Task: estimate the PBE0 result for Sn2SiSe3S [Cm] (remark: doubtful: it includes the strain energy of another functional's geometry).
Answer: enthalpy of mixing ΔH_mix from the Cm end members Sn2SiSe4 and Sn2SiS4 -1.271 meV per atom